compound  symmetry  system  functional  result  measured
L12 Fe3Ga  -  uniaxially strained by +0.75% along [111]  DFT-HSE06  electronic density of states near the Fermi level (within about 0.2 eV) 0.372 states/eV per atom; spin polarization ratio near the Fermi energy -35.05 %; largest single-site spin moment (m_max) 2.842 μB  unstrained Fe3Ga (Fm-3m): ordered moment 2.18 μB (for Fe, 298 K, site D)
tetragonal Pt3PdFe4  P4mm  -  PBEsol+SOC  magnetic moment 1.6 Bohr magnetons per atom  -
tetragonal MgPd4Cu4  I4/mmm  -  PET-OMat-S (machine-learned potential)  volume per atom 14 Å³ per atom  -
C5H3BrOS  P21/c  -  DD-r2SCANH+SOC  computed electronic band gap 5.0 eV  -